DFT results

Crystal  Symmetry  System  Method  Remark  Result
Co3Ga2Ge2  R-3m  -  DFT (r2SCAN)  -  calculated energy band gap 0.00 eV
MgGa2Te4  I-4  -  r2SCAN+rVV10  -  bulk modulus K 32 GPa
MnRuAl2  No. 225  -  OFR2  -  calculated energy band gap 0.00 eV
ScZrBi2  No. 51  -  r2SCAN+rVV10  -  V/N 27.1 Å³/atom
MoSi2N4  No. 160  C_N  the study of a defect (r2SCAN+rVV10, against HSE06's band edges)  -  ΔEf of the defect at midgap under optimal growth conditions for its formation 1.72 eV
Ir2SnTe  P-6m2  (10-10) surface  DFT (r2SCAN)  -  surface energy per unit area 0.94 J/m²
Zn2Sn3Ta2O13  No. 14  -  DD-r2SCANH with r2SCAN's spin-orbit coupling  -  calculated energy band gap 4.01 eV
MgGeP2  Pna21  Li on Mg's site  a hydrogen-like model (on r2SCAN's band mass)  a hydrogen-like estimate  acceptor ionization energy ΔEA from the valence band edge 0.06 eV; distance of the deepest charge transition level from the closer band edge 0.06 eV
Ni2Pd3Pt  P4/mmm  -  DFT (r2SCAN)  -  V/N 13.7 Å³/atom
RbSi5P3  No. 59  -  a learned potential, on slabs that it relaxed and DFT didn't  -  Wulff-averaged surface energy from slabs optimized by a machine learning interatomic potential without DFT relaxation 0.67 J/m²; area fraction of the dominant facet family in the Wulff shape (MLIP-relaxed slabs, no DFT relaxation) 51 %; flatness of the Wulff construction from slabs optimized with a machine-learned interatomic potential and not with DFT 2.15; Wulff shape elongation (MLIP-relaxed slabs, no DFT relaxation) 1.14; Wulff particle sphericity Ψ (surface slabs relaxed by a machine-learning force field, not DFT) 0.81
TiTeO5  No. 14  -  r2SCAN+rVV10  -  V/N 11.0 Å³/atom
ZrSi3S8  No. 14  -  hybrid DFT (HSE06)  -  calculated smallest valence-to-conduction band separation at the same k-point 1.72 eV; calculated Eg^SOC 1.58 eV
CsNiRhGe2  I-4m2  -  DFT (r2SCAN)  -  total magnetic moment per atom 0.00 μB/atom
L21 Rh2MnPb  -  (110) face  DFT (r2SCAN)  -  surface energy per unit area 1.25 J/m²
NdSmAl2O6  No. 155  -  DFT (r2SCAN)  -  bulk modulus K 209 GPa
Y2Ti3O7S2  Cmc21  -  DFT (r2SCAN)  -  mass density 3.98 g/cm³; E_compound − E_competing phases 49 meV atom⁻¹; cohesive energy Ec 6.61 eV/atom